First-principles data

According to ωB97M-V//r²SCAN+rVV10 with a CCSD(T) cluster correction, the etch step (*O)SiF3 + CF3(g) → *OCF3 + SiF3(g) (CF3• breaking the last Si-O back bond, from the O side; once the site has reacted with 1 HF) on amorphous SiO2 with 4.1×10¹⁴ F atoms/cm² (site with one Si atom initially bonded to three F (1.56, 1.56, 1.57 Å) and one O (1.60 Å), 1.45 nm² surface cell) (remark: not checked against measurements; includes a rearrangement after desorption; one patch of a glass that a learned potential made; one site of one small amorphous model; the surface is metastable, as it has a lower form) has an energy to desorb the gaseous product of -0.26 eV.
According to rev-vdW-DF2//r²SCAN+rVV10, the reaction N-H* + Sn(tBu)(NMe2)3 → N-Sn(tBu)(NMe2)2* + HNMe2 (first ligand exchange) on β-Si3N4(0001) terminated with 6.0 NH2 and 6.0 NH groups per nm² (1.50 nm² supercell) (remark: not checked against measurements; includes a rearrangement after desorption) has an energy of desorption of the volatile reaction product of -0.73 eV.